{"formula": "FeSiP6", "sg": "C2/m", "case": "57Fe Mössbauer spectrum", "xc": "r2SCAN", "isomer shift (IS) at the Fe site relative to α-Fe [mm/s]": 0.05, "Fe quadrupole splitting [mm/s]": 0.35, "electric field gradient Vzz at Fe [×10²¹ V/m²]": 1.94, "iron electric field gradient (EFG) asymmetry parameter": 0.78}
{"formula": "Nb2FeNiSn2", "sg": "#122", "case": "57Fe Mössbauer parameters", "xc": "r2SCAN", "isomer shift (IS) at the Fe site relative to α-Fe [mm/s]": -0.14, "Fe quadrupole splitting [mm/s]": 0.15, "electric field gradient Vzz at Fe [×10²¹ V/m²]": 0.87, "iron electric field gradient (EFG) asymmetry parameter": 0.00}
{"formula": "HfTaMnFe", "sg": "#216", "case": "57Fe Mössbauer parameters", "xc": "r2SCAN", "isomer shift (IS) at the Fe site relative to α-Fe [mm/s]": -0.19, "Fe quadrupole splitting [mm/s]": 0.00}
{"formula": "FeTeS", "sg": "#31", "case": "57Fe Mössbauer parameters", "xc": "r2SCAN", "isomer shift (IS) at the Fe site relative to α-Fe [mm/s]": 0.41, "Fe quadrupole splitting [mm/s]": -0.48, "electric field gradient Vzz at Fe [×10²¹ V/m²]": -2.60, "iron electric field gradient (EFG) asymmetry parameter": 0.84}
{"formula": "FePtAs6", "sg": "C2/m", "case": "57Fe Mössbauer spectrum", "xc": "r2SCAN", "isomer shift (IS) at the Fe site relative to α-Fe [mm/s]": 0.21, "Fe quadrupole splitting [mm/s]": -0.26, "electric field gradient Vzz at Fe [×10²¹ V/m²]": -1.44, "iron electric field gradient (EFG) asymmetry parameter": 0.79}
{"formula": "FeMo2Se4", "sg": "#2", "case": "57Fe Mössbauer parameters", "xc": "r2SCAN", "isomer shift (IS) at the Fe site relative to α-Fe [mm/s]": 0.28, "Fe quadrupole splitting [mm/s]": 0.39, "electric field gradient Vzz at Fe [×10²¹ V/m²]": 2.30, "iron electric field gradient (EFG) asymmetry parameter": 0.36}
{"formula": "C9H17B9FeO2", "sg": "#2", "case": "57Fe Mössbauer parameters", "xc": "r²SCAN+rVV10", "isomer shift (IS) at the Fe site relative to α-Fe [mm/s]": -0.03, "Fe quadrupole splitting [mm/s]": 1.63, "electric field gradient Vzz at Fe [×10²¹ V/m²]": 9.59, "iron electric field gradient (EFG) asymmetry parameter": 0.34}
{"formula": "FeBeSi", "sg": "Fdd2", "case": "57Fe Mössbauer spectrum", "xc": "r2SCAN", "isomer shift (IS) at the Fe site relative to α-Fe [mm/s]": 0.16, "Fe quadrupole splitting [mm/s]": -0.65, "electric field gradient Vzz at Fe [×10²¹ V/m²]": -3.74, "iron electric field gradient (EFG) asymmetry parameter": 0.50}
{"formula": "C10H15As5Cu2FeI2", "sg": "#2", "case": "57Fe Mössbauer parameters", "xc": "r²SCAN+rVV10", "isomer shift (IS) at the Fe site relative to α-Fe [mm/s]": 0.44, "Fe quadrupole splitting [mm/s]": 0.68, "electric field gradient Vzz at Fe [×10²¹ V/m²]": 4.08, "iron electric field gradient (EFG) asymmetry parameter": 0.04}
{"formula": "VMnFeSi", "sg": "#216", "case": "57Fe Mössbauer parameters", "xc": "r2SCAN", "isomer shift (IS) at the Fe site relative to α-Fe [mm/s]": 0.05, "Fe quadrupole splitting [mm/s]": 0.00}
{"formula": "Y2FeB10", "sg": "Pbam", "case": "57Fe Mössbauer spectrum", "xc": "r2SCAN", "isomer shift (IS) at the Fe site relative to α-Fe [mm/s]": -0.10, "Fe quadrupole splitting [mm/s]": -0.16, "electric field gradient Vzz at Fe [×10²¹ V/m²]": -0.85, "iron electric field gradient (EFG) asymmetry parameter": 0.83}
{"formula": "FeOsTe4", "sg": "P2/m", "case": "57Fe Mössbauer spectrum", "xc": "r2SCAN", "isomer shift (IS) at the Fe site relative to α-Fe [mm/s]": 0.47, "Fe quadrupole splitting [mm/s]": 0.31, "electric field gradient Vzz at Fe [×10²¹ V/m²]": 1.80, "iron electric field gradient (EFG) asymmetry parameter": 0.57}
{"formula": "Hf2Fe2Ir2GaAl", "sg": "#115", "case": "57Fe Mössbauer parameters", "xc": "r2SCAN", "isomer shift (IS) at the Fe site relative to α-Fe [mm/s]": 0.39, "Fe quadrupole splitting [mm/s]": 0.01, "electric field gradient Vzz at Fe [×10²¹ V/m²]": 0.074, "iron electric field gradient (EFG) asymmetry parameter": 0.89}
{"formula": "full-Heusler Fe2TiGe", "sg": "#225", "case": "57Fe Mössbauer parameters", "xc": "r2SCAN", "isomer shift (IS) at the Fe site relative to α-Fe [mm/s]": 0.23, "Fe quadrupole splitting [mm/s]": 0.00}
{"formula": "(NH4)2SrFe(CN)6·2H2O", "sg": "#15", "case": "57Fe Mössbauer parameters", "xc": "r²SCAN+rVV10", "isomer shift (IS) at the Fe site relative to α-Fe [mm/s]": -0.20, "Fe quadrupole splitting [mm/s]": -0.10, "electric field gradient Vzz at Fe [×10²¹ V/m²]": -0.55, "iron electric field gradient (EFG) asymmetry parameter": 0.70}
{"formula": "Na2Mg2FeH8", "sg": "#55", "case": "57Fe Mössbauer parameters", "xc": "r2SCAN", "isomer shift (IS) at the Fe site relative to α-Fe [mm/s]": 0.03, "Fe quadrupole splitting [mm/s]": 0.51, "electric field gradient Vzz at Fe [×10²¹ V/m²]": 2.98, "iron electric field gradient (EFG) asymmetry parameter": 0.39}
{"formula": "Hf4FeAl", "sg": "#124", "case": "57Fe Mössbauer parameters", "xc": "r2SCAN", "isomer shift (IS) at the Fe site relative to α-Fe [mm/s]": -0.55, "Fe quadrupole splitting [mm/s]": -0.88, "electric field gradient Vzz at Fe [×10²¹ V/m²]": -5.29, "iron electric field gradient (EFG) asymmetry parameter": 0.00}
{"formula": "La6FeSn2", "sg": "#225", "case": "57Fe Mössbauer parameters", "xc": "r2SCAN", "isomer shift (IS) at the Fe site relative to α-Fe [mm/s]": -0.66, "Fe quadrupole splitting [mm/s]": 0.00}
{"formula": "FePSe", "sg": "#14", "case": "57Fe Mössbauer parameters", "xc": "r2SCAN", "isomer shift (IS) at the Fe site relative to α-Fe [mm/s]": 0.16, "Fe quadrupole splitting [mm/s]": 0.93, "electric field gradient Vzz at Fe [×10²¹ V/m²]": 5.31, "iron electric field gradient (EFG) asymmetry parameter": 0.56}
{"formula": "C10H8FeN4O2", "sg": "#2", "case": "57Fe Mössbauer parameters", "xc": "r²SCAN+rVV10", "isomer shift (IS) at the Fe site relative to α-Fe [mm/s]": -0.11, "Fe quadrupole splitting [mm/s]": -0.77, "electric field gradient Vzz at Fe [×10²¹ V/m²]": -4.54, "iron electric field gradient (EFG) asymmetry parameter": 0.35}
{"formula": "KFeInH6", "sg": "#149", "case": "57Fe Mössbauer parameters", "xc": "r2SCAN", "isomer shift (IS) at the Fe site relative to α-Fe [mm/s]": 0.07, "Fe quadrupole splitting [mm/s]": 0.13, "electric field gradient Vzz at Fe [×10²¹ V/m²]": 0.77, "iron electric field gradient (EFG) asymmetry parameter": 0.00}
{"formula": "C14H10Cl2Fe2O4Si", "sg": "C2/c", "case": "57Fe Mössbauer spectrum", "xc": "r²SCAN+rVV10", "isomer shift (IS) at the Fe site relative to α-Fe [mm/s]": -0.13, "Fe quadrupole splitting [mm/s]": 1.45, "electric field gradient Vzz at Fe [×10²¹ V/m²]": 8.41, "iron electric field gradient (EFG) asymmetry parameter": 0.46}
{"formula": "C13H14FeO5", "sg": "#2", "case": "57Fe Mössbauer parameters", "xc": "r²SCAN+rVV10", "isomer shift (IS) at the Fe site relative to α-Fe [mm/s]": -0.21, "Fe quadrupole splitting [mm/s]": -1.28, "electric field gradient Vzz at Fe [×10²¹ V/m²]": -7.33, "iron electric field gradient (EFG) asymmetry parameter": 0.56}
{"formula": "YFe2C2", "sg": "#70", "case": "57Fe Mössbauer parameters", "xc": "r2SCAN", "isomer shift (IS) at the Fe site relative to α-Fe [mm/s]": -0.13, "Fe quadrupole splitting [mm/s]": 0.49, "electric field gradient Vzz at Fe [×10²¹ V/m²]": 2.93, "iron electric field gradient (EFG) asymmetry parameter": 0.09}
{"formula": "Nb2FeSi3", "sg": "#194", "case": "57Fe Mössbauer parameters", "xc": "r2SCAN", "isomer shift (IS) at the Fe site relative to α-Fe [mm/s]": 0.15, "Fe quadrupole splitting [mm/s]": -0.70, "electric field gradient Vzz at Fe [×10²¹ V/m²]": -4.20, "iron electric field gradient (EFG) asymmetry parameter": 0.00}
{"formula": "C24H22FeN4O2", "sg": "#2", "case": "57Fe Mössbauer parameters", "xc": "r²SCAN+rVV10", "isomer shift (IS) at the Fe site relative to α-Fe [mm/s]": 0.41, "Fe quadrupole splitting [mm/s]": 1.94, "electric field gradient Vzz at Fe [×10²¹ V/m²]": 11.6, "iron electric field gradient (EFG) asymmetry parameter": 0.15}
{"formula": "C17H10F5FeNO", "sg": "#4", "case": "57Fe Mössbauer parameters", "xc": "r²SCAN+rVV10", "isomer shift (IS) at the Fe site relative to α-Fe [mm/s]": 0.41, "Fe quadrupole splitting [mm/s]": 1.93, "electric field gradient Vzz at Fe [×10²¹ V/m²]": 11.3, "iron electric field gradient (EFG) asymmetry parameter": 0.37}
{"formula": "Ti2Fe2Ir2GaAl", "sg": "#115", "case": "57Fe Mössbauer parameters", "xc": "r2SCAN", "isomer shift (IS) at the Fe site relative to α-Fe [mm/s]": 0.32, "Fe quadrupole splitting [mm/s]": -0.01, "electric field gradient Vzz at Fe [×10²¹ V/m²]": -0.045, "iron electric field gradient (EFG) asymmetry parameter": 0.46}
{"formula": "Ac2Fe2Ge2N", "sg": "#12", "case": "57Fe Mössbauer parameters", "xc": "r2SCAN", "isomer shift (IS) at the Fe site relative to α-Fe [mm/s]": 0.23, "Fe quadrupole splitting [mm/s]": 0.31, "electric field gradient Vzz at Fe [×10²¹ V/m²]": 1.84, "iron electric field gradient (EFG) asymmetry parameter": 0.21, "spin magnetic moment in the Fe atomic sphere [μ_B]": 2.53}
{"formula": "La3Fe", "sg": "P-1", "case": "57Fe Mössbauer spectrum", "xc": "r2SCAN", "isomer shift (IS) at the Fe site relative to α-Fe [mm/s]": -0.15, "Fe quadrupole splitting [mm/s]": -1.79, "electric field gradient Vzz at Fe [×10²¹ V/m²]": -10.5, "iron electric field gradient (EFG) asymmetry parameter": 0.40}